Simulation summary

With r2SCAN+rVV10, we obtain for the (110) surface of NdMgSb2 (space group Pbcm) a work function of 4.39 eV.
Calculations on Fe8Co3Pt (101) (space group I4/mmm, tetragonal) with DFT-r2SCAN yield a work function of 4.33 eV.
With DFT-r2SCAN, we obtain for Zr5Zn4 (105) (space group I4/mmm, tetragonal) a work function of 3.93 eV.
Calculations on Ga8Sn2O15 (201) (space group C2/c, monoclinic) with DFT-r2SCAN yield a work function of 4.78 eV.